Simulation summary

We ran GGA-PBEsol on chalcopyrite ZnSiAs2 (I-42d) (-1% biaxial strain in the (100) plane) and found that its average volume per atom is 21.1 Å³/atom.
When A15 V3As (Pm-3n) is calculated with GGA-PBE, the average volume per atom is 13.2 Å³/atom.
When Nb2Zr2SrBa3O12 (I4mm) (uniaxial strain ∥ [001]: -0.5%) is calculated with PET-OMAD-S (machine-learned potential), the strain energy is 0.323 meV/atom and the uniaxial stress (tension positive) is -1.493 GPa.
When Bi3SbS3Te3 (R3m) (-1% uniaxial strain along [1-100]) is calculated with LDA, the average volume per atom is 28.1 Å³/atom.
When ZrHfPb2O6 (P4/mmm) is calculated with HSE06@PBE, the theoretical band gap Eg is 3.51 eV.
We ran GGA-PBEsol on Rh2PdO4 (Fd-3m) (remark: doubtful) and found that its average DOS within approximately ±0.4 eV of the Fermi level is 0.854 states/eV per atom.
We ran PBE+D3(BJ) on W4Se7Te (Cm) (uniaxial strain ∥ [010]: +0.8%) and found that its theoretical band gap Eg is 0.81 eV.
When Rb4CdAsP (R3m) is calculated with PET-OMat-S+D3(BJ) (machine-learned potential) (remark: without LO-TO splitting), the top zone-centre optical mode is 323 cm^-1.